crystal  symmetry  case  functional  remark  result
hexagonal vanadium disilicide  P6222  S(i) diffusion, pathway passes through substitutional S on the Si site, with the Si atom kicked out  PBEsol on rescaled r2SCAN geometries  not checked against measurements; an unconverged hop may be higher; reaching this path from the most stable site may cost more; by separate channels that join only at a higher energy  diffusion barrier in the (001) plane without zero-point correction 0.42 eV; energy barrier to diffusion parallel to the (001) plane with zero-point vibrational energy from r2SCAN 0.41 eV
hexagonal tantalum diboride  P6/mmm  F(i) diffusion  r2SCAN+rVV10 on rescaled r2SCAN geometries  not checked against measurements; the real crystal is probably full of vacancies, unlike this ideal one  diffusion barrier in the (001) plane without zero-point correction 0.37 eV; energy barrier to diffusion parallel to the (001) plane with zero-point vibrational energy from r2SCAN 0.35 eV
tetragonal Ru2Al3  I4/mmm  B(i) diffusion  r²SCAN  not checked against measurements  diffusion barrier in the (001) plane without zero-point correction 1.83 eV; migration energy E_m within the (001) plane including zero-point energy 1.79 eV
hexagonal hafnium diboride  P6/mmm  C(i) diffusion  RPBE on rescaled r2SCAN geometries  not checked against measurements  diffusion barrier in the (001) plane without zero-point correction 1.29 eV; energy barrier to diffusion parallel to the (001) plane with zero-point vibrational energy from r2SCAN 1.24 eV
tetragonal niobium trialuminide  I4/mmm  Cl(i) diffusion  PBEsol on rescaled r2SCAN geometries  not checked against measurements  diffusion barrier in the (001) plane without zero-point correction 0.70 eV; energy barrier to diffusion parallel to the (001) plane with zero-point vibrational energy from r2SCAN 0.69 eV
trigonal tantalum heminitride  P-31m  S(i) diffusion, stable configuration: substitutional S on the N sublattice plus the ejected N atom  r²SCAN  not checked against measurements; the lowest interstitial has a host atom off its site, which may take a high barrier to reach; in the undisturbed crystal it would dissolve less, bind to vacancies more strongly and perhaps move faster; reaching this path from the most stable site may cost more  diffusion barrier in the (001) plane without zero-point correction 1.73 eV; migration energy E_m within the (001) plane including zero-point energy 1.70 eV
hexagonal Ti2AlN  P63/mmc  B(i) diffusion  PBEsol on rescaled r2SCAN geometries  not checked against measurements  diffusion barrier in the (001) plane without zero-point correction 1.08 eV; energy barrier to diffusion parallel to the (001) plane with zero-point vibrational energy from r2SCAN 1.07 eV